Simulation summary

PBE+D3(BJ) gives the point defect Te_Sb^{×} (next to 6 Te) in Sb2SeTe2 [R3m, rhombohedral] (simulation box of 35 atoms) (remark: doubtful) a net spin moment of the cell of 0.177 μB and a largest spin moment on one atom of 0.026 μB.
PBEsol gives the (1 1 0) face of WMoGe2Si2 [C2/m, monoclinic] (12.0-Å-thick slab) a surface energy of 2.1 J/m2.
LDA predicts that the (1 0 0) face of CaTa2O6 [P42/mnm, tetragonal] (9.8-Å-thick slab) has an ionization energy of 7.9 eV.
PBEsol predicts that the (1 1 0) face of B2 CoSi (11.7-Å-thick slab) has a surface energy of 1.1 J/m2.
PBEsol predicts that the (10-10) surface of In6As3SbP2 [P31m] (19.3 Å film) has a surface energy of 0.5 J/m2.
As measured, Nb2O5 (phase not stated) has an ionisation energy of 7.79 eV. HSE06@PBE predicts that the (0 1 0) face of Nb2O5 [Pmmn, orthorhombic] (19.3-Å-thick slab) has an ionization energy of 7.0 eV.
LDA gives CsCrS2 [R-3m, rhombohedral] a largest spin moment on one atom of 3.346 μB.
LDA predicts that a two-dimensional crystal of ZrSSe has an electron affinity of 5.5 eV.
PBEsol+D3 predicts that the point defect Se_P (site 1 of 2) in Cd2Sn2AsP3 [C2, monoclinic] (16.7% Se doping) has a calculated gap between filled and empty levels of 0.000 eV.
PBE predicts that Mo2SeTe3 [Pmm2, orthorhombic] (remark: doubtful: it includes the strain energy of another functional's geometry) has a formation energy of -0.3 eV/atom.
HSE06+D3(BJ)-ATM predicts that NbCl4 [C2/m, monoclinic] has a calculated band gap of 2.0 eV.
LDA gives the (110) surface of TaNb3 [Fm-3m] (11.7 Å film) (remark: doubtful: it includes the strain energy of another functional's geometry) a surface energy of 2.5 J/m2.